DFT (r2SCAN) predicts that TlIrS2 (R-3m) has an E_form of -0.45 eV/atom.